First-principles data

r²SCAN+rVV10 gives the tetragonal TiAl(101)/tetragonal SnO$_2$(101) interface a shortest distance across the interface of 1.79 angstrom and an interface dipole potential step ΔV of -0.979 eV.
r²SCAN gives AlTi on Al$_2$O$_3$ (remark: a learned potential made the glass; this method failed a lab check: effective work function on HfO₂) an EWF of 3.76 eV.
r²SCAN+rVV10 predicts that the α-Li$_2$O(111)/orthorhombic SrZnO$_2$(001) interface has an ideal work of separation of 0.927 J m-2, a shortest distance across the interface of 1.80 angstrom and an interface dipole potential step ΔV of -1.07 eV.
r²SCAN predicts that Y$_2$Pa$_3$C$_7$ (I4/mmm, #139) has a formation energy of -0.4 eV atom⁻¹.